Computed values

Formula, Case, Method, Remark, Smallest bond length d(Hf–O) [Å], Longest Hf–O bond length [Å], Distance from surface Hf to the bonded O atom of the adsorbate [Å]
amorphous HfO2 with 6.7 OH per nm², "surface Hf atom (bonded to 6 O, and to O of the adsorbate; 3.0 Å below the adsorbate-free surface's top heavy atom) beside the adsorbed product of the step O-H* + MoO2Cl2 → O-MoO2Cl* + HCl, coverage 0.84 per nm²", r2SCAN+rVV10, "one small patch, and a learned potential made the glass; the product may have lower forms", 2.05, 2.22, 2.15